compound & system & theory & remark & principal ¹¹⁵In hyperfine coupling constant of smallest magnitude [MHz] & principal ¹¹⁵In hyperfine coupling constant of intermediate magnitude [MHz] & ¹¹⁵In hyperfine A-tensor eigenvalue with the largest absolute value [MHz] \\
\hline
c-indium oxide & defect pair of indium-site aluminum and indium-site molybdenum (AlIn–MoIn), charge +1, spin 1, on the In site with 6 O at a mean 2.18 Å and the In site with 6 O at a mean 2.19 Å, about C1 symmetry, nucleus: In with 6 O at 2.12 to 2.26 Å, 3.3 Å from the atom with the most spin & DFT-HSE06 & the isotropic part lacks core polarization & 110 & 110 & 115 \\